Simulation summary

diamond cubic silicon, Ti_i, charge +2, spin 1, about C3v symmetry, nucleus: Si with 4 Si at 2.36 to 2.47 Å and 1 Ti at 2.74 Å, 2.74 Å from the atom with the most spin, mean of 3 alike by HSE → spin-up minus spin-down electron count in the atom's Voronoi cell 0.043 electrons, PAW-sphere s spin population of the atom -0.001 electrons, atomic p spin population ρp (PAW sphere) 0.005 electrons, Nd↑ − Nd↓ in the atom's PAW sphere 0.003 electrons